trigonal Ge5SiC2(11-20) (space group P3m1), 5.4 Å film by DFT (PBEsol) → mean distance to the nearest neighbour 2.096 Å, distance between the film's outermost nuclei 4.719 Å, shortest distance between two atoms 1.500 Å